First-principles data

Formula; Symmetry; System; Functional; Remark; top zone-centre optical mode [cm-1]
In3AlNSb3; Amm2; +1.5% shear strain between [010] and [001]; r²SCAN; without LO-TO splitting; 448
ordered Zn0.5Cd0.5I2; #17; on the lattice of ZnCdAt4; r²SCAN; without LO-TO splitting; 181